First-principles data

| Formula | Case | Method | Remark | Bader charge of the reacting Zn atom at the transition state [e] | Bader charge of the reacting O atom at the transition state [e] | Bader charge of the reacting N atom at the transition state [e] | Bader charge of the reacting F atom at the transition state [e] |
|---|---|---|---|---|---|---|---|
| adsorbate-free wurtzite-type ZnO(10$\bar{1}$0) | etch step NF3(g) → F (on 1 Zn) + F (on 2 Zn) + NF (on 1 O), with the surface's Zn-O formed, and Zn-O parted (NF3 breaking its N-F bond), 1.34 nm² slab model | r2SCAN+rVV10 | charges from the smooth valence density | 1.29 | -1.14 | 0.85 | -0.46 |